Calculated properties

1. SnSc2MgO6 [No. 146]: r2SCAN highest electromechanical coupling k² in the thickness-shear mode 0.3 %, largest thin-film piezoelectric coefficient e31,f 0.35 C/m², maximum harvesting FOM (e31,f)²/(ε_0ε_r) 0.97 GPa
2. GaBiO3 [No. 26]: r2SCAN highest electromechanical coupling k² in the thickness-shear mode 28.6 %, largest thin-film piezoelectric coefficient e31,f 3.64 C/m²
3. Al3GaP4 [No. 215]: r2SCAN highest electromechanical coupling k² in the thickness-shear mode 0.0 %, largest thin-film piezoelectric coefficient e31,f 0.03 C/m², maximum harvesting FOM (e31,f)²/(ε_0ε_r) 0 GPa
4. Dy4Na5Si4O16F [No. 82]: r2SCAN highest electromechanical coupling k² in the thickness-shear mode 0.6 %, largest thin-film piezoelectric coefficient e31,f 0.34 C/m², maximum harvesting FOM (e31,f)²/(ε_0ε_r) 0.98 GPa
5. Zn4P6N12Te [No. 217]: r2SCAN highest electromechanical coupling k² in the thickness-shear mode 0.2 %, largest thin-film piezoelectric coefficient e31,f 0.13 C/m², maximum harvesting FOM (e31,f)²/(ε_0ε_r) 0.23 GPa
6. FeAlTiO5 [Cmc21]: r²SCAN+U and HSE06 highest electromechanical coupling k² in the thickness-shear mode 0.7 %, largest thin-film piezoelectric coefficient e31,f 0.31 C/m², maximum harvesting FOM (e31,f)²/(ε_0ε_r) 0.67 GPa
7. half-Heusler yttrium platinum antimonide: r2SCAN highest electromechanical coupling k² in the thickness-shear mode 1.4 %, largest thin-film piezoelectric coefficient e31,f 0.41 C/m², maximum harvesting FOM (e31,f)²/(ε_0ε_r) 1.0 GPa
8. AgAl5Se8 [P-42m]: r²SCAN+rVV10 and r²SCAN highest electromechanical coupling k² in the thickness-shear mode 0.9 %, largest thin-film piezoelectric coefficient e31,f 0.18 C/m², maximum harvesting FOM (e31,f)²/(ε_0ε_r) 0.46 GPa
9. CsC4O3SF9 [No. 4]: r²SCAN+rVV10 and r²SCAN highest electromechanical coupling k² in the thickness-shear mode 0.2 %, largest thin-film piezoelectric coefficient e31,f 0.03 C/m², maximum harvesting FOM (e31,f)²/(ε_0ε_r) 0.04 GPa
10. AlInSb2 [No. 122]: r²SCAN+rVV10 and r²SCAN highest electromechanical coupling k² in the thickness-shear mode 0.2 %, largest thin-film piezoelectric coefficient e31,f 0.10 C/m², maximum harvesting FOM (e31,f)²/(ε_0ε_r) 0.1 GPa
11. AgHoSe2 [No. 19]: r2SCAN highest electromechanical coupling k² in the thickness-shear mode 0.2 %, largest thin-film piezoelectric coefficient e31,f 0.12 C/m², maximum harvesting FOM (e31,f)²/(ε_0ε_r) 0.1 GPa
12. Wadsley–Roth WNb12O33: r2SCAN highest electromechanical coupling k² in the thickness-shear mode 1.4 %, largest thin-film piezoelectric coefficient e31,f 1.01 C/m², maximum harvesting FOM (e31,f)²/(ε_0ε_r) 2.5 GPa
13. SnAg2Se2S [No. 36]: r²SCAN+rVV10 and r²SCAN highest electromechanical coupling k² in the thickness-shear mode 2.7 %, largest thin-film piezoelectric coefficient e31,f 0.35 C/m², maximum harvesting FOM (e31,f)²/(ε_0ε_r) 1.0 GPa
14. Ho4Na5Si4O16F [No. 82]: r2SCAN highest electromechanical coupling k² in the thickness-shear mode 0.6 %, largest thin-film piezoelectric coefficient e31,f 0.35 C/m², maximum harvesting FOM (e31,f)²/(ε_0ε_r) 1.0 GPa
15. CrMnAsO6 [No. 102]: r²SCAN+U and HSE06 highest electromechanical coupling k² in the thickness-shear mode 0.1 %, largest thin-film piezoelectric coefficient e31,f 0.20 C/m², maximum harvesting FOM (e31,f)²/(ε_0ε_r) 0.33 GPa
16. GaLa3O6 [No. 36]: r2SCAN highest electromechanical coupling k² in the thickness-shear mode 0.6 %, largest thin-film piezoelectric coefficient e31,f 0.35 C/m², maximum harvesting FOM (e31,f)²/(ε_0ε_r) 0.9 GPa
17. Ni2O7S [No. 31]: r²SCAN+U and HSE06 highest electromechanical coupling k² in the thickness-shear mode 27.4 %, largest thin-film piezoelectric coefficient e31,f 1.00 C/m², maximum harvesting FOM (e31,f)²/(ε_0ε_r) 12.0 GPa
18. CaGeS3O12 [No. 161]: r2SCAN highest electromechanical coupling k² in the thickness-shear mode 0.5 %, largest thin-film piezoelectric coefficient e31,f 0.14 C/m², maximum harvesting FOM (e31,f)²/(ε_0ε_r) 0.33 GPa
19. SnInAsSe [No. 156]: r²SCAN+rVV10 and r²SCAN highest electromechanical coupling k² in the thickness-shear mode 0.7 %, largest thin-film piezoelectric coefficient e31,f 0.23 C/m², maximum harvesting FOM (e31,f)²/(ε_0ε_r) 0.49 GPa
20. alpha-quartz BeF2 [P3121]: r2SCAN highest electromechanical coupling k² in the thickness-shear mode 1.1 %, largest thin-film piezoelectric coefficient e31,f 0.10 C/m², maximum harvesting FOM (e31,f)²/(ε_0ε_r) 0.31 GPa
21. Ba2FeGe2O7 [P-421m]: r²SCAN+U and HSE06 highest electromechanical coupling k² in the thickness-shear mode 0.6 %, largest thin-film piezoelectric coefficient e31,f 0.15 C/m², maximum harvesting FOM (e31,f)²/(ε_0ε_r) 0.3 GPa
22. huntite-type neodymium iron borate: r²SCAN+U and HSE06 highest electromechanical coupling k² in the thickness-shear mode 13.1 %, largest thin-film piezoelectric coefficient e31,f 1.76 C/m², maximum harvesting FOM (e31,f)²/(ε_0ε_r) 25.4 GPa
23. Bi4Ti3O12 (BIT) [No. 9]: r2SCAN highest electromechanical coupling k² in the thickness-shear mode 49.2 %, largest thin-film piezoelectric coefficient e31,f 5.64 C/m², maximum harvesting FOM (e31,f)²/(ε_0ε_r) 21.9 GPa
24. CdHg2MgSe4 [No. 121]: r²SCAN+rVV10 and r²SCAN highest electromechanical coupling k² in the thickness-shear mode 4.1 %, largest thin-film piezoelectric coefficient e31,f 0.40 C/m², maximum harvesting FOM (e31,f)²/(ε_0ε_r) 1.2 GPa